{"formula": "cubic Laves phase Pt2Na", "xc": "r²SCAN", "CIE 1976 lightness": 89, "a* value": -2, "yellowness (b*)": 7, "chroma C*": 8}